We ran optPBE-vdW on Ca3PbSn2O9 (P-3m1) (remark: doubtful: it includes the strain energy of another functional's geometry) and found that its formation energy from the elements is -2.1 eV per atom.
We ran r2SCAN on BaBiAsO6 (P312) and found that its bulk modulus K is 95 GPa.
We ran r2SCAN on Y2Pd2O5 (P4_2/m) and found that its bulk modulus K is 158 GPa.
We ran PBEsol on Ir7Ag (Fm-3m) and found that its softest optical mode frequency at q = 0 (negative if unstable) is 65.05 cm^-1.